With harmonic transition-state theory on RPBE//rev-vdW-DF2, we obtain for the reaction NH2NH* → NH2N* + H* on Ru(0001) a log10(k_f/s⁻¹) at 200 °C of 1.5, a log10(k_f/s⁻¹) at 300 °C of 3.7, a log10(k_f/s⁻¹) at 400 °C of 5.2 and a log10(k_rev/s⁻¹) at 300 °C, per site at unit coverages of 0.9.
With harmonic transition-state theory on r2SCAN+rVV10//rev-vdW-DF2, we obtain for the reaction MoCp(CO)2* → Mo(CO)2* + (Cp)* on Mo(110) precovered with 11.4 O per nm² (simulation cell of 1.75 nm² in the surface plane) (remark: the same calculation in rev-vdW-DF2 missed its lab check on clean surfaces' barriers; the layer has a lower arrangement that the search missed; the barrier may be far too high, as the path may not begin at the reactant's lowest pose) a log10(k_f/s⁻¹) at 200 °C of -30.5, a log10(k_f/s⁻¹) at 300 °C of -22.5 and a log10(k_f/s⁻¹) at 400 °C of -16.8.